- AcCN2F [P21/m]: r²SCAN ΔEf -1.95 eV/atom